Crystal & Space group & System & Functional & Remark & Result & experiment \\
\hline
MoCoSi & F-43m & - & PBEsol & doubtful & DOS within ~0.4 eV of E$_F$ 1.046 states/eV per atom; degree of spin polarisation around E$_F$ 32.58 % & - \\
Cd4ZnS2Se3 & Imm2 & (100) surface, 4.2 Å film & optB88-vdW & - & ionization potential (IP) 5.93 eV & - \\
PtAl$_2$(100) slab & I4/mcm & slab thickness = 9.1 Å & r2SCAN & - & calculated E$_g$ 0.00 eV & bulk PtAl2 (Fm-3m): band gap 0 eV (a metal, no gap) \\
InGaS$_2$ & P6$_3$mc & ultrathin sheet, 2 ML & LDA & doubtful & conduction band minimum below the vacuum level 5.18 eV & - \\
B20 RhGe(001) slab & P2$_1$3 & slab thickness = 7.3 Å & PBEsol & - & DOS within ~0.2 eV of E$_F$ 0.603 states/eV per atom & - \\
Ni$_5$Ag$_2$ & C2/m & - & PET-OMat-S (machine-learned potential) & - & frequency of the lowest Γ-point optical mode (negative values denote imaginary frequencies) 83.57 cm⁻¹ & - \\
ZnWO$_4$ & C2/c & ultrathin sheet, 2 ML & HSE06@PBE & - & calculated E$_g$ 5.25 eV & - \\
In$_2$SeS & P-6m2 & neutral Se vacancy (VSe), 32-atom simulation cell & HSE06 & - & calculated width of the largest electronic gap close to E$_F$ 0.960 eV; calculated HOMO-LUMO energy gap ΔE$_{HL}$ 0.960 eV & - \\
TiNbO$_4$(100) slab & Cmmm & slab thickness = 9.9 Å & PBEsol & - & DOS within ~0.2 eV of E$_F$ 0.440 states/eV per atom & - \\
In$_5$As$_4$Sb & Cm & - & PBEsol & - & E$_{form}$ -0.16 eV per atom & - \\
Na$_2$O & Fm-3m & - & PBE & - & static ε$_r$ 7.5 & static permittivity 15 (at 450 MHz) \\
tetragonal PbWO$_4$(001) slab & - & slab thickness = 11.9 Å & PBEsol & - & specific surface energy 0.29 J/m^2 & - \\
delafossite PdCoO2 & R-3m & (11-20) surface, 7.0 Å film & PBEsol & - & DOS within ~0.2 eV of E$_F$ 0.520 states/eV per atom; degree of spin polarisation around E$_F$ -45.06 %; highest spin magnetic moment among all atomic sites 1.430 μ_B & - \\
fluorite-type NiSi$_2$(111) slab & - & slab thickness = 12.4 Å & PBEsol & - & DOS within ~0.2 eV of E$_F$ 0.316 states/eV per atom & - \\
MgZnO$_2$ & P3m1 & substitutional N impurity at the O site (NO) (next to 1 Mg and 3 Zn), doped with 16.7% nitrogen and biaxially strained by +2.4% in the (0001) plane & PBEsol+U & - & net spin magnetic moment per cell 1 μ_B; highest spin magnetic moment among all atomic sites 0.514 μ_B & - \\
GaSe & P6$_3$/mmc & - & PBE & - & E$_{form}$ -0.35 eV per atom & GaSe (phase not stated): formation enthalpy -161.2 kJ/mol, or -0.8354 eV/atom \\
Li$_3$PS$_4$ & I-42m & neutral antisite P on the S sublattice (PS), vs. pure elements, 32 atoms/cell & r2SCAN & - & formation enthalpy 2.65 eV & - \\
TaNbO5 & P21/m & (010) surface, 3.8 Å film & r²SCAN+D3(BJ)-ATM & - & calculated minimum direct band gap 3.358 eV & - \\
Mn$_2$PAsS$_6$ & Cm & ultrathin sheet, 1L & PBE+D2 & doubtful & conduction band minimum below the vacuum level 4.63 eV & - \\
Ti$_2$TaCo$_9$ & P4/mmm & - & PET-OMat-S (machine-learned potential) & - & elastic stiffness c44 148.2 GPa; ν$_{VRH}$ 0.287 & - \\
Sn$_5$SiC$_6$ & P31m & - & r2SCAN & - & calculated E$_g$ 1.73 eV & - \\
pseudobrookite MgTi$_2$O$_5$ & - & neutral O vacancy (VO) (next to 2 Mg and 2 Ti), 48-atom simulation cell & PBE & - & average displacement of first-nearest-neighbor atoms away from the defect site 0.255 Å; maximum change in position of a host atom 0.287 Å & - \\
Mg$_2$ZnO$_3$(001) slab & Immm & slab thickness = 18.1 Å & PW91 & - & specific surface energy 2.22 J/m^2 & - \\
V2MnFe & P4/mmm & Cr substituting for Fe, 12.5% Cr & PBE & - & DOS within ~0.4 eV of E$_F$ 0.829 states/eV per atom; degree of spin polarisation around E$_F$ 26.81 %; net spin magnetic moment per cell 3.374 μ_B; highest spin magnetic moment among all atomic sites 0.812 μ_B & - \\